DFT results

an extra Ir atom in organosilicate glass (SiCOH) with two methyl groups to three Si (charge -1, Fermi level at mid-gap, mean over cells' lowest sites) was studied in HSE06 on r2SCAN geometries (remark: not checked against measurements; the glass is a bond-switching model), where its solution energy relative to a free Ir atom equals -1.61 eV.
The point defect Cu<sub>i</sub> in HfC (Fm-3m) was studied in PBEsol on r2SCAN geometries (remark: not checked against measurements), where its heat of solution of Cu from bulk copper equals 5.54 eV.
Within r2SCAN, H bound to the Si vacancy in Ni<sub>2</sub>Si (Pnma) (H adjacent to 5 Ni, relative to the defect-free crystal and gas-phase H<sub>2</sub>, pure Si as reservoir for the removed Si) (remark: not checked against measurements) is found to have a heat of solution without zero-point correction of 1.89 eV and a ZPE-corrected solution energy of 1.89 eV.
Within r2SCAN+rVV10 on r2SCAN geometries, an added Co atom in a-HfSiO<sub>4</sub> (total charge +2, E<sub>F</sub> halfway between the band edges, sample mean over cells with the metal at each cell's lowest-energy site) (remark: not checked against measurements; a learned potential made the glass) is found to have a formation energy with μ_Co = E(bulk Co) of 0.84 eV and a solution energy relative to a free Co atom of -4.05 eV.
One Xe atom in borophosphosilicate glass with three B and two P to 14 Si (modelled as Si28B6P4O75) (at one cell's lowest site, centred 2.95 Å from the nearest atom of the undisturbed glass, closest contact Xe to O 3.18 Å) was studied in r2SCAN+rVV10 (remark: not checked against measurements; the glass is a bond-switching model), where its insertion energy (from the gas phase, negative when bound) equals -0.16 eV and its change in zero-point energy on dissolution equals 0.01 eV.
an isolated In atom dissolved in low-density a-SiO<sub>2</sub> (total charge +2, E<sub>F</sub> halfway between the band edges, sample mean over cells with the metal at each cell's lowest-energy site) was studied in PBEsol on r2SCAN geometries (remark: not checked against measurements; the glass is a bond-switching model), where its formation energy with μ_In = E(bulk In) equals 4.18 eV and its solution energy relative to a free In atom equals 1.45 eV.
Within RPBE on r2SCAN geometries, the point defect Ru<sub>W</sub> in WC (P-6m2) (element-rich limits at μ<sub>i</sub> = μ<sub>i</sub>(pure element) or where a vacancy formation energy reaches zero, other compounds neglected) (remark: not checked against measurements) is found to have a solution energy of Ru under W-rich conditions, relative to bulk Ru of 1.15 eV and a solution energy of Ru under C-rich conditions, relative to bulk Ru of 0.75 eV.
Within optB86b-vdW on r2SCAN geometries, the point defect Co<sub>Ti</sub> in Ti<sub>2</sub>N (P4<sub>2</sub>/mnm) (remark: not checked against measurements) is found to have a dissolution energy of Co with elemental bulk Co and Ti as reference states of 2.37 eV.
Within r2SCAN, the point defect Si<sub>N</sub> in AlTiN<sub>2</sub> (I4<sub>1</sub>/amd) (ordered alloy) (remark: not checked against measurements) is found to have a Si impurity formation energy, referenced to bulk Si and N<sub>2</sub> of 8.78 eV.
Cu on Ti's site in TiN (Fm-3m) was studied in r2SCAN (remark: not checked against measurements), where its dissolution energy of Cu with elemental bulk Cu and Ti as reference states equals 4.60 eV.
One Ar atom in Si<sub>44</sub>N<sub>62</sub>H<sub>26</sub> supercell representing amorphous SiN:H with 20 at% H (at the minimum-energy site of one simulation cell, centre 2.16 Å from the closest atom of the guest-free glass, closest contact Ar···H = 2.31 Å) was studied in r2SCAN on r2SCAN+rVV10 geometries (remark: not checked against measurements; the glass is a bond-switching model), where its insertion energy (from the gas phase, negative when bound) equals 0.68 eV.
One H2O molecule in SiO<sub>2</sub> with an amorphous structure (at the minimum-energy site of one simulation cell, centre 1.93 Å from the closest atom of the guest-free glass, closest contact H···O = 1.65 Å) was studied in r2SCAN+rVV10 (remark: not checked against measurements; a learned potential made the glass), where its insertion energy (from the gas phase, negative when bound) equals -0.53 eV and its change in zero-point energy on dissolution equals 0.15 eV.
The point defect Al<sub>i</sub> in IrO<sub>2</sub> (P4<sub>2</sub>/mnm) was studied in PBEsol on r2SCAN geometries (remark: not checked against measurements), where its heat of solution of Al from bulk aluminum equals -0.55 eV.
Within optB86b-vdW on r2SCAN geometries, the point defect Cu<sub>Ta</sub> in TaN (P-6m2) (remark: not checked against measurements) is found to have a dissolution energy of Cu with elemental bulk Cu and Ta as reference states of 4.00 eV.
Within PBEsol on r2SCAN geometries, an added Mo atom in a-Ru<sub>80</sub>P<sub>20</sub> (starting positions at the largest voids, after relaxation, mean over sites) (remark: not checked against measurements; a learned potential made the glass) is found to have a formation energy with μ_Mo = E(bulk Mo) of 0.22 eV and an E<sub>sol</sub> at the saddle point of the easiest hop, referenced to bulk Mo of 1.82 eV.
Within HSE06 on r2SCAN geometries, an extra In atom in H-free amorphous silicon oxycarbide with 9% C (charge state q = 0, lowest-energy site per supercell, averaged over supercells) (remark: not checked against measurements; the glass is a bond-switching model; charge or spin leaves the guest in some cells) is found to have a solution energy relative to a free In atom of -0.55 eV.